Simulation summary

With MACE-MPA-0 (machine-learned potential), we obtain for Ge7Si (space group P-4m2, No. 115) (-2.4% biaxial strain in the (001) plane) an energy relative to the unstrained cell of 9.977 meV/atom and a mean in-plane stress, positive in tension of -2.928 GPa.
With rev-vdW-DF2, we obtain for SnAl2CdO6 (space group P-3m1, No. 164) (+2% biaxial strain in the (0001) plane) an energy relative to the unstrained cell of 2.575 meV/atom and a mean in-plane stress, positive in tension of 1.011 GPa.